DFT results

With SevenNet-l3i5 (machine-learned potential), we obtain for ScGaO3 [R32, no. 155] a formation energy of -2.63 eV/atom.